{"compound": "moly disilicide", "space_group": "I4/mmm", "system": "decohesion at a (001) layer of nitrogen atoms substituting for silicon, C11b structure, 2.44 N per nm² or 1 per 4 primitive cells of the plane, neutral cell, cut between atomic planes 1.33 Å apart, with Si outermost on both sides", "method": "PBEsol on rescaled r2SCAN geometries", "remark": "not checked against measurements", "change in the rigid work of separation per N atom (from the pure crystal's) [eV]": -2.48, "peak traction (in rigid separation, estimated at r2SCAN's peak opening) [GPa]": 30.3, "relative change in the peak traction (from the pure crystal's, estimated at r2SCAN's peak opening) [%]": -15.5}